DFT results

[r2SCAN meta-GGA] a-InGaZnO4 at a low density of 5.53 g/cm³, Ga atom (bonded to 4 O; 2.74 Å from the defect) at interstitial H (charge -1; as a hydroxyl; nearest metals Ga at 2.6 Å, Ga at 2.7 Å, Zn at 2.8 Å, In at 2.9 Å and In at 3.0 Å) (remark: such values missed their lab check; a learned potential made the glass; metals trap two of the electrons, and in HSE06 such forms are almost never as stable as charge +1; includes a lasting rearrangement of the glass): ⁷¹Ga quadrupole coupling C_Q (eQV_zz/h) = 14.7 MHz, electric-field-gradient (EFG) asymmetry η = 0.38
[r2SCAN meta-GGA] amorphous-phase Ga2O3, Ga atom (bonded to 5 O; 2.49 Å from the defect) at interstitial H (charge -1; as H on metal; nearest metals Ga at 1.6 Å, Ga at 1.7 Å, Ga at 2.5 Å, Ga at 2.6 Å and Ga at 3.2 Å) (remark: such values missed their lab check; a learned potential made the glass; usually not the lowest form at this charge): ⁷¹Ga quadrupole coupling C_Q (eQV_zz/h) = -11.2 MHz, electric-field-gradient (EFG) asymmetry η = 0.48
[LAK on r2SCAN geometries] amorphous phase of In-Ga-Zn-O with 2:1:2 cation stoichiometry, Ga atom (neighbours O at 1.84, 1.91, 2.07 and 2.20 Å; H at 1.68 Å; nearest metal Zn at 2.91 Å; 1.68 Å from the defect) at an O vacancy holding one H (charge +1; as H on metal; the missing O was bonded to 1 In, 1 Ga and 1 Zn; nearest metals Ga at 1.8 Å, Zn at 1.9 Å, In at 2.2 Å, In at 3.5 Å and Ga at 3.5 Å) (remark: such values missed their lab check; a learned potential made the glass): ⁷¹Ga quadrupole coupling C_Q (eQV_zz/h) = -20.1 MHz, electric-field-gradient (EFG) asymmetry η = 0.85
[LAK on r2SCAN geometries] amorphous phase of In-Ga-Zn-O with 1:3:2 cation stoichiometry, Ga atom (bonded to 4 O; 2.38 Å from the defect) at interstitial H (charge +1; as a hydroxyl; nearest metals Zn at 2.2 Å, Zn at 2.4 Å, Ga at 2.4 Å, Zn at 2.5 Å and Zn at 2.5 Å) (remark: such values missed their lab check; a learned potential made the glass): ⁷¹Ga quadrupole coupling C_Q (eQV_zz/h) = 21.8 MHz